Compound	System	Functional	Remark	Core-level Hf 4f7/2 binding-energy shift (relative to the substrate's own line) [eV]
hydroxylated m-HfO2(-111) slab with 2.3 singly coordinated and 2.3 bridge-bonded OH groups per nm² of surface	surface Hf atom (bonded to 6 O, and to O of the adsorbate; 1.8 Å below the adsorbate-free surface's top heavy atom; one of 2 alike) beside reacted tBuCOOH (split into C5H9O2 (on Hf) and H (on O)), at a coverage of 0.76/nm²	PBEsol ΔSCF on r²SCAN+rVV10 geometries	its lab check passed, but had no case like this; other products may be lower; less sure for a transition metal in a compound	0.10